{"compound": "I4/mmm ZrAl3(001) on I4mm BaSrTi2O6(110) [perovskite (100)]", "method": "r2SCAN+rVV10", "shortest distance across [Å]": 1.90, "interface dipole [eV]": 0.0550}
{"compound": "GaN/In0.0625Al0.25Ga0.6875N heterostructure on GaN(10−10)", "method": "HSE06 with spin–orbit coupling", "remark": "this method failed a lab check: barrier for holes", "hole barrier from the first layer into the second [eV]": 0.140}
{"compound": "CdCl2 on arsenene", "method": "r2SCAN+rVV10 with HSE06 band edges", "electron barrier from the lower sheet into the upper [eV]": 0.0193}
{"compound": "Sr4As2O(101)/rhombohedral Al2O3(0001) heterointerface", "method": "r2SCAN+rVV10 with HSE06 band edges", "valence offset (film less substrate) [eV]": 2.91, "conduction offset (film less substrate) [eV]": -3.54}
{"compound": "monolayer MoxW1−xS2 (x = 0.5) stacked on monolayer MgAl2S4", "method": "r2SCAN+rVV10 with HSE06 band edges", "remark": "this method failed a lab check: barrier for holes", "hole barrier from the lower sheet into the upper [eV]": 0.0875}
{"compound": "film of TiSe2(0001) on BaBiO3(111), fit 3", "method": "r2SCAN+rVV10 with HSE06 band edges", "remark": "this method failed a lab check: a barrier's change between two metals on one substrate", "electron barrier [eV]": 0.373, "hole barrier [eV]": 0.215}
{"compound": "NaTlO2(10-14)/SnO2(110) junction", "method": "r2SCAN+rVV10", "work of separation [J/m²]": 1.53, "shortest distance across [Å]": 2.07, "interface dipole [eV]": -2.26}
{"compound": "P63/mmc Tm(0001) on I4/mcm Pt3Ge(101)", "method": "r2SCAN+rVV10", "work of separation [J/m²]": 4.56, "shortest distance across [Å]": 2.64, "contact potential [eV]": -2.08}